Task: estimate the EAM (force field) result for the tetragonal AuZr(110) surface (space group P4/mmm, no. 123) (10.7 Å thick film).
Answer: specific surface energy 1.18 J/m^2

Task: estimate the DFT (PBEsol) result for neutral antisite Fe on the Hf sublattice (FeHf) (next to 12 Fe, 3 Ga and 1 Hf) in monoclinic GaFe8Hf3 (space group Cm, no. 8) (supercell of 36 atoms).
Answer: average outward movement of the atoms coordinating the defect site -0.053 Å and maximum atomic displacement in the host lattice 0.149 Å

Task: estimate the r2SCAN meta-GGA result for a neutral Rh vacancy in Ir7Rh (space group Fm-3m) (32-atom cell).
Answer: average outward movement of the atoms coordinating the defect site -0.019 Å and maximum atomic displacement in the host lattice 0.019 Å

Q: What does HSE06 hybrid DFT give for the tetragonal NbZr2Hf2N5(110) surface (space group I4mm, no. 107) (6.7 Å thick film)?
A: The calculated VBM–CBM gap is 0.00 eV.

Q: What does MACE-MPA-0 (machine-learned potential) give for triclinic GaAl3La4O12 (space group P-1, no. 2)?
A: The maximum zone-centre vibrational frequency of the computational cell is 702.2 cm^-1.

Task: estimate the DFT (PBEsol) result for the cubic InCuAuTi(110) surface (space group F-43m, no. 216) (9.0 Å thick film).
Answer: average DOS within approximately ±0.2 eV of the Fermi level 0.620 states/eV per atom

Task: estimate the DFT (PBEsol) result for WNi6Ga (space group P4/mmm).
Answer: average DOS within approximately ±0.4 eV of the Fermi level 0.729 states/eV per atom

Task: estimate the r2SCAN meta-GGA result for L12 Ni3V.
Answer: unit-cell edge length a 3.530 Å, mass per unit volume 8.569 g cm⁻³, mean nearest-neighbour (NN) spacing 2.496 Å and average bond length from Ni to its 12 closest atoms 2.496 Å

Task: estimate the DFT (PBEsol) result for Fr3Cu3Sb2 (space group R-3m).
Answer: elastic Debye temperature θD 95.17 K

Task: estimate the r2SCAN+SOC result for a neutral Zn vacancy (site 3 of 5) in Hg2Zn5S6Se (space group P1) (28-atom cell, from the pure elements) (remark: doubtful: it includes the strain energy of another functional's geometry).
Answer: energy of formation 4.13 eV

Task: estimate the PET-OMAD-S (machine-learned potential) result for monoclinic TaTiSe4 (space group C2/m, no. 12).
Answer: atomic volume 24.0 Å3/atom

Task: estimate the r2SCANh result for Sr-site Ag (AgSr) in orthorhombic perovskite strontium tin oxide (space group Pnma, no. 62) (1 in every 8 substituted).
Answer: calculated widest DOS gap near the Fermi level EF 2.108 eV, calculated E_gap (HOMO-LUMO) 1.103 eV, net spin magnetic moment per cell 1 Bohr magnetons and largest local spin magnetic moment μ_spin 0.394 Bohr magnetons
Measurements on undoped SrSnO3 (orthorhombic perovskite, Pnma) find a band gap of 4.27 eV (indirect).